Simulation summary

Q: What does PET-OMAD-S (machine-learned potential) give for Al replacing Ge (Al_Ge) in GeSi₃ in C2/m (sublattice concentration 1/8)?
A: The substitution energy is 0.46 eV.

Q: What does DFT-r2SCAN give for Li substituting for Hg (site 1 of 4) in CdHg3Te4 in Pmm2 (1 in 12) (remark: doubtful)?
A: The substitution energy is -1.03 eV.